B1 In1 Ta3 [Pm-3m, no. 221] by DFT-LDA -> formation enthalpy 0.03 eV atom⁻¹
Au1 In1 Ti1 [F-43m, no. 216] by DFT-LDA -> CBM effective mass 0.57 m0
Br1 Cl2 Li3 [Imm2, no. 44] by PBEsol+D3(BJ) -> orientationally averaged electronic relative permittivity ε_r,∞ 2.620, orientationally averaged refractive index in the long-wavelength limit 1.619
Br1 I2 Lu1 [P21/m, no. 11] by r2SCAN+rVV10 -> calculated E_gap 2.88 eV